DFT results

Within HSE06, an O vacancy decorated with 2 H atoms close to the a-Al2O3/bixbyite-In2O3(001) interface (0.0 Å away from interface 1, within the bixbyite In2O3) (remark: one site in one model; not checked against measurements) is found to have a binding energy against dissociation into 2 free H atoms (positive = bound), with charge +2 conserved of 5.88 eV, a binding energy against dissociation into 2 free H atoms (positive = bound), with charge 0 conserved of 4.30 eV and a binding energy (positive if bound) relative to 2 free H atoms (Fermi level at the CBM of bixbyite In2O3) of 5.28 eV.
gaseous ZrCp(NMe2)2⁺ (cation of: (cyclopentadienyl)bis(dimethylamido)zirconium) was studied in ωB97M-V//ωB97X-D3(BJ), where its ground-state spin multiplicity (2S + 1) equals 1.
Within PBEsol, randomly placed B atoms on C sites in tantalum carbide (TaC) (Fm-3m) (24% of C sites, equivalent to 12.0 per 100 total lattice sites) is found to have a density of 14.3 g/cm3 and a (V − V_perfect)/V_perfect at equal number of lattice sites (uncertainty ≥ 0.5 pp) of 2.0 %.
An Al atom (bonded to 3 N, and to O of the surface) of intact adsorbed Al(NMe2)3 on Ru(0001) slab with an ordered (2×2) overlayer of O adatoms in threefold hcp positions (¼ monolayer) (at a coverage of 0.99/nm²) was studied in r2SCAN on r2SCAN+rVV10 geometries, where its Al Bader charge (ground state) equals 2.43 e, its q_Bader(Al) with the core hole (hole charge included) equals 2.81 e and its change in adsorbate Bader electron population from the ground state to the core-hole state (overestimates electron transfer) equals 0.63.
Within r2SCAN, an In atom (bonded to 5 O; to 6 O without the defect; 2.35 Å from the defect) at an O vacancy (charge +2; the missing O was bonded to 2 In and 1 Ga; nearest metals In at 2.1 Å, In at 2.4 Å, Ga at 2.6 Å, Ga at 3.6 Å and In at 3.7 Å) in non-crystalline In-Ga oxide of metal composition In:Ga = 1:1 (remark: not checked against measurements; a learned potential made the glass; includes a lasting rearrangement of the glass; without the cell's charged background, about 0.2 eV higher per unit of positive charge; with the core hole its sign may differ) is found to have an In 1s BE shift (initial state only) vs. mean In BE of the defect-free film of 0.01 eV and an initial-state chemical shift of the In 1s XPS binding energy from the same atom's defect-free value of 0.52 eV.
Within rev-vdW-DF2, the band of the antisymmetric Si-H stretch of SiH3 bonded to Ge (2 modes per cell) at the reacting site after the step SiH3Cl(g) → SiH3* + Cl* (at the two atoms of one dimer (bare Ge and bare Ge)) on Si(001)-2×1 with all other surface sites capped by H (2.4 nm² surface cell) (remark: the product may have lower forms) is found to have a mean bond length ⟨r⟩ of the stretching bonds of 1.495 Å.
A free-standing 0.44 nm thick (0001) film of niobium disilicide (NbSi2) (P6222) (2-atomic-layer-thick film) was studied in r2SCAN (remark: not checked against measurements), where its formation energy per atom relative to the parent bulk crystal at 0 K equals 0.924 eV/atom and its effective surface energy γ_eff at 0 K (excess energy per nominal area) equals 2.22 J/m².
Within r2SCAN, the vacancy-H pair (Va_Si–H_i) in 4H-silicon carbide (P63mc) (4H polytype, charge -3, Cs symmetry, local vibrational mode: the 3rd highest of 3 found about its light atoms, a bend or wag of H across its bond to C) (remark: further local modes may be missing) is found to have a fraction of the mode's kinetic energy localized on the defect's H atom of 0.55, a fractional contribution to the mode kinetic energy from a C neighbour 1.10 Å away from the H of the defect of 0.22 and an angle between the c axis and the displacement of the defect H atom of 83 °.
Within PBEsol on rescaled r2SCAN geometries, a free-standing 0.21 nm thick (001) film of titanium disilicide (TiSi2) (Fddd) (1-atomic-layer slab, shortest axis a, longest axis c) is found to have a density of states at the Fermi level of 1.29 states/(eV atom).
a free-standing (111) slab of polar orthorhombic (Pca21) Hf0.5Zr0.5O2 with 5 cation layers (polar axis c, Hf and Zr in alternate planes, with 1 × (O²⁻ added on the positive face and O²⁻ taken off on the negative face) per 45 Å² cell) was studied in PBEsol on r2SCAN+rVV10 geometries (remark: not checked against measurements), where its relative energy of the parent bulk polymorph, referenced to bulk monoclinic P21/c equals 55.2 meV per cation.
Within r2SCAN, Ca/Nb co-substituted Pca2₁ Hf0.5Zr0.5O2 (Ca on 6.25% of cation sites, Nb on 12.5% of cation sites) (fully relaxed Hf13Zr13Nb4Ca2O64 supercell, one special quasi-random structure) (remark: not checked against measurements) is found to have an ε∞ (mean) of 5.00.
Within HSE06 ΔSCF on r2SCAN+rVV10 geometries, a surface Al atom (bonded to 3 O, and to Cl of the adsorbate; 0.2 Å above the adsorbate-free surface's top heavy atom; one of 2 alike) beside intact adsorbed Si2Cl6 on pristine (0001) facet of α-phase Al2O3 (at a coverage of 0.73/nm²) (remark: its lab check passed, but had no case like this; its calibration, in a metal, may not carry over; at best metastable, as a reacted form is lower) is found to have an Al 2p3/2 BE (vs. E_vac of the adsorbate-free surface, one-point calibration to experiment) of 78.79 eV.
Within r2SCAN-D4/SMD//B3LYP-D4, the aqueous reaction H2O + H4O7Si4 (SMILES O[Si]12O[SiH]3O[SiH](O[SiH](O3)O1)O2) → H6O8Si4 (SMILES O[SiH]1O[SiH]2O[SiH](O1)O[Si](O)(O)O2) (1 mol dm⁻³ in pure water, undissociated forms, no explicit solvent) (remark: checked against only a few measurements) is found to have a Gibbs free energy change for the reaction at 25 °C of -52.0 kJ mol⁻¹.
Within HISS, Cl on O's site in amorphous In-Ga-Zn oxide (In:Ga:Zn = 3:1:1) (at an O site originally bonded to In at 2.06 Å, In at 2.06 Å, In at 2.17 Å, Fermi level at the conduction band minimum, against ½Cl2 and ½O2) (remark: a learned potential made the glass; not checked against measurements; one site in one model; includes a lasting rearrangement of the glass) is found to have a formation energy in charge state -1 of 1.90 eV.
wurtzite AlN with La on 8.33% of the cation sites ((0001) film at -1% biaxial strain, one quasi-random Al44La4N48 cell, single domain) was studied in LDA (remark: not checked against measurements), where its piezoelectric coefficient e33 equals 1.49 C/m2, its piezoelectric coefficient e31 equals -0.69 C/m2, its piezoelectric coefficient e15 equals -0.57 C/m2 and its substrate-clamped piezoelectric coefficient (e31,f) equals -1.20 C/m2.
removal of a neutral CF3 fragment from Mg(CF3)Cl⁺ in vacuum to leave MgCl⁺ was studied in ωB97M-V//ωB97X-D3(BJ) (remark: not checked against measurements), where its reaction energy for dissociation at 0 K equals 0.53 eV.
Within r2SCAN+rVV10//rev-vdW-DF2, O atom transfer from adsorbed WO2F2 to the Si-terminated (112) surface of tetragonal WSi2, leaving WOF2* (remark: the same calculation in rev-vdW-DF2 missed its lab check) is found to have an activation barrier relative to the adsorbed reactant of 1.32 eV and a transition-state energy relative to the gas-phase reactant of -2.15 eV.
Within HSE06 + Boltzmann transport with a constant mean free path, Ba (Fm-3m) (r2SCAN structure) (remark: the same calculation in r2SCAN missed its lab check; this method found a gap on its coarse mesh, which may be false; the lattice has imaginary phonons at 295 K in one or more functionals) is found to have an initial slope dρ_H/dB of the ordinary Hall resistivity at 295 K (negative if electron-like) of 41.0 ×10⁻¹⁰ m³/C.
Within B2GP-PLYP-D3(BJ)//ωB97X-D3(BJ), gaseous AlF3(OMe2) (name: (dimethyl ether)trifluoroaluminium) (remark: not checked against measurements; the ion is at best metastable) is found to have a vertical detachment energy (VDE) of the anion as a loosely bound fragment complex of 2.41 eV.
Within B2GP-PLYP-D3(BJ)//ωB97X-D3(BJ), the gas-phase dissociative ionization e⁻ + Co(EtCp) → Co + EtCp⁺ + 2 e⁻ (remark: not checked against measurements; a ground state's spin is unsure) is found to have a thermochemical onset at 0 K of 10.68 eV.
Within PBEsol, P on Pt's site in PtSi (Pnma) (remark: the crystal distorts easily, so it may depend on the cell) is found to have a relaxation volume in a 192-site supercell of 3.2 Å3, a d_min(defect–Si) of 2.30 Å, a Δr(P), displacement of the defect atom from the site centre of 0.51 Å and a Bader charge of the P defect atom of -0.90 e.
Within r2SCAN+rVV10, XeF2 on am-InGaZnO4 with a surface OH concentration of 6.9×10¹⁴ cm⁻² (undissociated, 0.86 molecules/nm²) (remark: one small patch, and a learned potential made the glass; the surface is metastable, as it has a lower form; at best metastable, as a reacted form is lower in r2SCAN+rVV10) is found to have a smallest H-acceptor separation among surface-donated O-H···F hydrogen bonds of 1.93 Å and a largest change in xenon-fluorine bond length on adsorption of 0.037 Å.
the process BiH(g) + e⁻ → Bi(g) + H⁺(g) + 2e⁻ was studied in r2SCAN-D4//ωB97X-D3(BJ) (remark: not checked against measurements), where its thermochemical onset at 0 K equals 15.83 eV.
Within rev-vdW-DF2, the Br-transfer step from adsorbed AlH2Br to the Mo(110) surface, AlH2Br* → AlH2* + Br* (remark: this method puts whole depositions too far uphill) is found to have a reaction energy for separately adsorbed reactants and products of -0.42 eV.
Within PBE0-D3(BJ)//ωB97X-D3(BJ), the gas-phase ion-pair formation e⁻ + HfF4(NHMe2) → HfF4⁻ + HNMe2⁺ + e⁻ (remark: not checked against measurements) is found to have a thermochemical onset at 0 K of 8.77 eV.
Within ωB97X-D3(BJ), gaseous RuI2(CO) (name: carbonyldiiodoruthenium) is found to have a Ru–I distance (center to ligand) of 2.541 Å, an interatomic distance d(Ru-C) of 1.811 Å, a C-Ru-I bond angle of 96 ° and an I–Ru–I valence angle of 168 °.
Butanethiol adsorbed on clean (100) surface of TiC (surface cell area 1.21 nm²) was studied in r2SCAN+rVV10 (remark: not checked against measurements), where its adsorption energy of the intact molecule, negative when bound equals -1.03 eV.
scandium-doped wurtzite GaN (50% of cation sites) ((0001)-oriented film at +3% biaxial strain, single Ga24Sc24N48 special quasirandom structure) was studied in r2SCAN (remark: the same calculation in HSE06 missed its lab check), where its theoretical bandgap energy (counting any defect levels) equals 2.51 eV.
gaseous CoCl2(C2H4) (name: dichloro(ethylene)cobalt) was studied in r2SCAN-D4//ωB97X-D3(BJ) (remark: not checked against measurements; a ground state's spin is unsure), where its adiabatic ionization energy equals 8.76 eV.
atomic Rh adsorbed on Rh(211) was studied in r2SCAN+rVV10//rev-vdW-DF2 (remark: the same calculation in rev-vdW-DF2 missed its lab check; the slab's lower magnetic state isn't used), where its E_form relative to bulk Rh equals 0.39 eV.
the reaction Sc(C2H5)Cp2* → ScCp2* + C2H5* on Al/Sc-terminated Al3Sc(111) was studied in r2SCAN+rVV10//rev-vdW-DF2 (remark: the same calculation in rev-vdW-DF2 missed its lab check; the saddle has no imaginary mode on a rigid slab; the top lies below the separated reactants or products), where its activation barrier relative to the adsorbed reactant equals -0.01 eV.
Within rev-vdW-DF2//PBE0-D3(BJ), the gas-phase reaction Mo(acac)3 → Mo(acac)2 + acac (acac: acetylacetonate) (remark: not checked against measurements) is found to have an enthalpy of reaction at 298 K of 415.0 kJ mol⁻¹.